{"formula": "monoclinic IrPu₃Rb₂O₁₂", "sg": "C2, No. 5", "xc": "HSE", "theoretical minimum direct energy gap [eV]": 0.87}
{"formula": "monoclinic BeBiF₅", "sg": "C2/c, No. 15", "xc": "r²SCAN", "theoretical minimum direct energy gap [eV]": 5.03, "theoretical electronic band gap Eg with SOC included [eV]": 3.91}
{"formula": "monoclinic C₄H₈CdCl₂N₈", "sg": "P2₁/c, No. 14", "xc": "HSE", "theoretical minimum direct energy gap [eV]": 5.44, "theoretical electronic band gap Eg with SOC included [eV]": 5.26}
{"formula": "orthorhombic SnCdAg₂Se₂S₂", "sg": "Fmm2, No. 42", "xc": "HSE", "theoretical minimum direct energy gap [eV]": 0.91, "theoretical electronic band gap Eg with SOC included [eV]": 0.88, "theoretical direct band gap with SOC [eV]": 0.88}
{"formula": "orthorhombic K₃IrC₆N₆", "sg": "Pbcn, No. 60", "xc": "HSE", "theoretical minimum direct energy gap [eV]": 7.01, "theoretical electronic band gap Eg with SOC included [eV]": 6.73, "theoretical direct band gap with SOC [eV]": 6.73}
{"formula": "orthorhombic AgAuF₄ (silver tetrafluoroaurate)", "sg": "Immm, No. 71", "xc": "HSE", "theoretical minimum direct energy gap [eV]": 3.60, "theoretical electronic band gap Eg with SOC included [eV]": 3.40, "theoretical direct band gap with SOC [eV]": 3.60}
{"formula": "hexagonal AlPo", "sg": "P6₃/mmc, No. 194", "xc": "HSE", "theoretical minimum direct energy gap [eV]": 1.13, "theoretical electronic band gap Eg with SOC included [eV]": 0.73, "theoretical direct band gap with SOC [eV]": 0.74}
{"formula": "rhombohedral SnPo", "sg": "R3m, No. 160", "xc": "r2SCAN+rVV10", "theoretical minimum direct energy gap [eV]": 0.18, "theoretical electronic band gap Eg with SOC included [eV]": 0.00}